DFT results

When Mg3Rh2Sb4 (space group Cc) is calculated with r²SCAN+rVV10, the average volume per atom is 22 Å³/atom. We ran r²SCAN+rVV10 on monoclinic Ge3Se4 (space group #12) and found that its average volume per atom is 27 Å³/atom. When tetragonal Ti3W5Ru2 intermetallic (space group #123) is calculated with r2SCAN meta-GGA, the average volume per atom is 15 Å³/atom. We ran r2SCAN meta-GGA on triclinic strontium ruthenium oxide (SrRu2O4) (space group #2) and found that its average volume per atom is 13 Å³/atom.